DFT results

| Compound | Symmetry | Case | Functional | Remark | Result |
|---|---|---|---|---|---|
| orthorhombic MnCoB | Pnma | - | PBEsol | - | magnetization M 0.00 Bohr magnetons per atom |
| rhombohedral LiTi₂Te₄ | R3̄m | - | r²SCAN+rVV10 | the magnetic order is undecided | magnetization M 0.14 Bohr magnetons per atom |
| Sm4EuNi3C | Pmmn | - | r2SCAN | - | volume 23.7 Å^3/atom |
| monoclinic YBiS₃ | P2₁/m | spin polarization neglected | r²SCAN+rVV10 | - | ΔHf -1.38 eV/atom |
| trigonal Rb₃Sb₂I₆Br₃ | P3̄m1 | - | r²SCAN+rVV10 | - | crystallographic density Dx 4.30 g/cm^3; energy relative to competing phases 23 meV/atom; atomisation energy per atom 2.58 eV/atom |
| orthorhombic CrMn₇BeAl₃B₈ | Pmm2 | - | r2SCAN | - | magnetization M 0.00 Bohr magnetons per atom |
| orthorhombic HgTeO₂F₂ (310) | Cmcm | - | r2SCAN | perhaps lowered by a distortion | surface energy 0.25 J m⁻² |
| SrCa4Si2 | I4/mmm | - | PET-OMat, harmonic, on a structure that the potential relaxed and DFT didn't | - | frequency of the softest zone-centre optic mode with a machine-learning interatomic potential (negative when imaginary) 8 cm^-1; maximum phonon frequency at Γ from a machine-learned interatomic potential (no NAC) 271 cm^-1; lowest vibrational wavenumber among modes that double the unit cell (machine-learned force field, negative when imaginary) -39 cm^-1; most negative phonon frequency (MLIP, 0 if no imaginary modes) -39 cm^-1; upper limit of the phonon spectrum predicted by an ML potential 271 cm^-1 |
| cubic FrAu (211) | Pm3̄m | - | r2SCAN | perhaps lowered by a distortion | surface energy 0.19 J m⁻² |
| BiSbOSeS | P4/nmm | - | r²SCAN+rVV10 | - | magnetization M 0.00 Bohr magnetons per atom |
| orthorhombic GaHfN | Cccm | spin polarization neglected | r2SCAN | - | volume 14.5 Å^3/atom |
| triclinic Cu₂Fe₂WS₅ | P1 | - | r²SCAN+rVV10 | - | ΔHf -0.48 eV/atom |
| monoclinic K₅Ag₆TbCu₂F₃₂ | P2 | - | HSE06 | 4f levels left out | calculated bandgap 3.74 eV |
| Pa2CrSi2 | Immm | - | r2SCAN | - | crystallographic density Dx 9.81 g/cm^3; energy relative to competing phases -5 meV/atom; atomisation energy per atom 5.53 eV/atom; N(EF) 1.13 per eV per atom |
| Rb4MgTi4Te9 | R3m | double counting: fixed, kelvin: 600 | PBEsol+DMFT at 600 K with a fixed double counting | - | relative DMFT spectral weight of the magnetic ions at the poorer gap edge (taken as 0 for no gap or a gap set by a wide band) 0.00 % |
| orthorhombic NbPd₃Te₃ | Pmmn | - | r²SCAN+rVV10 | - | crystallographic density Dx 8.11 g/cm^3; energy relative to competing phases 25 meV/atom; atomisation energy per atom 4.38 eV/atom; N(EF) 0.28 per eV per atom |
| tetragonal FeO₂ | P4₂/mnm | - | r2SCAN | - | maximum local magnetic moment 2.93 Bohr magnetons; magnetization 0.00 T; E(lowest non-FM order) − E(FM) -198.3 meV per magnetic atom |
| Pt2CrTe2 | R3m | - | r2SCAN | - | maximum local magnetic moment 3.03 Bohr magnetons; magnetization 0.00 T; abs((N_↑ − N_↓)/(N_↑ + N_↓)) at EF 0.00 %; E(lowest non-FM order) − E(FM) -140 meV per magnetic atom |
| tetragonal Y₄FeAs₄O | I4mm | - | PET-OMat, harmonic, on a structure that the potential relaxed and DFT didn't | - | frequency of the softest zone-centre optic mode with a machine-learning interatomic potential (negative when imaginary) 5 cm^-1; maximum phonon frequency at Γ from a machine-learned interatomic potential (no NAC) 504 cm^-1; lowest vibrational wavenumber among modes that double the unit cell (machine-learned force field, negative when imaginary) 2 cm^-1; most negative phonon frequency (MLIP, 0 if no imaginary modes) 0 cm^-1; upper limit of the phonon spectrum predicted by an ML potential 628 cm^-1; first moment of the normalised phonon DOS from a machine-learned potential 171 cm^-1 |
| orthorhombic ZnGeSiO₅ | Pnma | - | r2SCAN | - | magnetization M 0.00 Bohr magnetons per atom |
| orthorhombic CmTeI | Pmmn | - | r²SCAN+rVV10 | - | shear modulus μ 13 GPa; Young's modulus 32 GPa |
| orthorhombic Hf₂Mn₄Zn₃C₃ | Cmcm | - | PBEsol | - | crystallographic density Dx 9.74 g/cm^3; energy relative to competing phases -8 meV/atom; N(EF) 0.54 per eV per atom |
| orthorhombic CaZn₂CoTe₄ | Pnma | - | r2SCAN | - | calculated bandgap 1.02 eV |
| Mg5Se3S2 | R-3m | - | r²SCAN+rVV10 | - | magnetization M 0.00 Bohr magnetons per atom |